crystal; symmetry; functional; density of states within about 0.4 eV of the Fermi level [states/eV per atom]
SnGeIn₄Se₈; R3m, no. 160; optB88-vdW; 0.261